Calculated properties

crystal & symmetry & case & method & remark & result \\
\hline
L12 Pt$_{3}$Zn & - & neutral Pt vacancy, in the platinum-rich limit & r2SCAN meta-GGA & - & unrelaxed formation energy 1.58 eV; change of net moment 0.0 μB \\
BaGe$_{2}$O$_{5}$ & Cmce, orthorhombic & O vacancy, lattice site 8e (0.25, 0.25, 0.25), growth environment where the defect forms most readily & r²SCAN with HSE06 band edges & - & formation energy with Fermi level at valence band top (charge +2) -4.23 eV; formation energy with Fermi level at valence band top (charge 0) 1.84 eV \\
SrGd$_{1.75}$Y$_{0.25}$O$_{4}$ & Pnma, orthorhombic & statistically disordered mixed crystal & r2SCAN meta-GGA & - & mean nearest neighbour distances (Gd–O) 2.33 Å; mean nearest neighbour distances (Y–O) 2.30 Å \\
A15 V3Si & Pm-3n & neutral V vacancy, V-rich & r2SCAN meta-GGA & - & unrelaxed formation energy 2.66 eV \\
rutile SnO$_{2}$ & - & Ga incorporated on the Sn sublattice paired with Ga incorporated on the Sn sublattice & HSE06 hybrid DFT & the host may rearrange around Ga_Sn–Ga_Sn(+1) & net spin moment (charge +1) 3 μB \\
BaY$_{2}$O$_{4}$ & Pnma, orthorhombic & F incorporated on the O sublattice, Wyckoff 4c, x = 0.38, y = 0.25, z = 0.52, in the chemical potential limit that most favors the defect & r²SCAN with HSE06 band edges & - & formation energy with Fermi level in mid gap -1.10 eV \\
La$_{3}$Ni$_{4}$Ga$_{2}$ & C2/m, monoclinic & (100) surface, top layer a half-occupied layer of La, then Ni & r2SCAN meta-GGA & - & outer atoms move out from slab middle (La) -0.34 Å \\
ordered Mg$_{0.5}$Hg$_{0.5}$SnAs$_{2}$ & I$\bar{4}$, tetragonal & (110) surface, top layer HgSnAs$_{2}$, then MgSnAs$_{2}$, from the bulk band edges & r²SCAN+rVV10 & - & ionization energy 5.25 eV \\
Bi$_{2}$Te$_{3}$ & C2/m, monoclinic & Zr incorporated on the Bi sublattice, Wyckoff 4i, at 0.23 0 0.69 in direct coordinates & DD-RSH-CAM & - & transition level above valence band (+1/0) 0.41 eV; transition level below conduction band (+1/0) 0.00 eV \\
SnO & Cmce, orthorhombic & - & r²SCAN+rVV10 & - & nearest neighbours (Sn–O) 2.14 Å \\
Ni$_{3}$Pt$_{0.25}$Al$_{0.75}$ & Pm$\bar{3}$m, cubic & statistically disordered mixed crystal & r2SCAN meta-GGA & - & mean sizes of spin moments in atomic spheres (Ni) 0.48 μB; mean sizes of spin moments in atomic spheres (Pt) 0.33 μB \\
Li$_{2}$RhAl & F$\bar{4}$3m, cubic & (110) surface, top layer Li$_{2}$RhAl, then Li$_{2}$RhAl & r2SCAN meta-GGA & - & surface energy 1.18 J/m2 \\
YAlC & Cmcm, orthorhombic & (010) surface, top layer Al, then YC & r²SCAN+rVV10 & - & cleavage energy 227.1 meV/Å²; tensile surface stress averaged over directions 0.7 N/m \\
Zn$_{2}$P$_{2}$Se$_{6}$ & R$\bar{3}$, rhombohedral & (10$\bar{1}$1) surface, top layer Se, then Zn, from the bulk band edges & HSE06 hybrid DFT & - & ionization energy 6.01 eV \\
Cu$_{2}$Te$_{2}$O$_{5}$Cl$_{2}$ & P$\bar{4}$, tetragonal & (001) surface, top layer Cu$_{2}$O$_{2}$, then 2 Cl, from the bulk band edges & r2SCAN meta-GGA & - & electron affinity 5.59 eV \\
ordered In$_{0.5}$Ga$_{0.5}$N & Pmc2$_{1}$, orthorhombic & N interstitial, in equilibrium with the competing phases the host would decompose into & r²SCAN with HSE06 band edges & - & formation energy with Fermi level in mid gap 2.79 eV \\
C$_{22}$H$_{18}$CuN$_{10}$O$_{14}$S$_{4}$ & P$\bar{1}$, triclinic & (001) surface, top layer O (out of OH), then H, N, O (out of ON), O, a half-occupied layer of C, C, N (out of NH), a half-occupied layer of C, O, CO, ONH, CO (out of COH) and C and, on the other side, top layer H (out of COH), then a half-occupied layer of C, H (out of NH), NH, a half-occupied layer of C, N (out of ON), H, H (out of OH) and H & r²SCAN+rVV10 & - & mean surface energy 0.24 J/m²; filled surface states above valence top 0.22 eV; empty surface states below conduction bottom 0.31 eV; mean tensile surface stress averaged over directions 0.1 N/m \\
DyAl$_{3}$Cl$_{12}$ & P3$_{1}$12, trigonal & (10$\bar{1}$0) surface, top layer 2 Cl, then 2 Cl (out of DyCl$_{2}$), 2 Al, 2 Cl, 2 Cl, 2 Cl and Dy$_{2}$Cl$_{6}$, from the bulk band edges & HSE06 hybrid DFT & 4f levels left out & electron affinity 3.63 eV \\
Sr$_{3}$Zn$_{3}$Al & C2/m, monoclinic & (001) surface, top layer SrZn, then SrZn and Sr & r2SCAN meta-GGA & - & tensile surface stress averaged over directions 0.2 N/m \\
beta-Ga$_{2}$O$_{3}$ & C2/m, monoclinic & Si incorporated on the Ga sublattice paired with C incorporated on the O sublattice & PBE0 & C_O–Si_Ga(+5) may not be converged & binding energy (positive if they attract) (C_O(+4) + Si_Ga(+1) → C_O–Si_Ga(+5)) -0.90 eV \\
perovskite LaRhO$_{3}$ & - & (001) surface, top layer 2 O, then O & r2SCAN meta-GGA & - & empty surface states below conduction bottom 0.30 eV; tensile surface stress averaged over directions 1.0 N/m \\
C$_{14}$H$_{16}$CdN$_{2}$O$_{6}$S & C2/c, monoclinic & (100) surface, top layer 2 H, then C$_{2}$H, H and H, from the bulk band edges & r²SCAN+rVV10 & - & electron affinity 2.50 eV \\
RhSbP & P21/c & self-trapped electron & r2SCAN meta-GGA & no self-trapped carrier was found & trapping energy 0.00 eV \\
monoclinic ZrO$_{2}$ & P2$_{1}$/c, monoclinic & C incorporated on the Zr sublattice & HSE06 hybrid DFT & - & transition level above valence band (0/-2) 4.44 eV; transition level below conduction band (0/-2) 0.82 eV; transition level above valence band (-2/-3) 4.85 eV; transition level below conduction band (-2/-3) 0.41 eV \\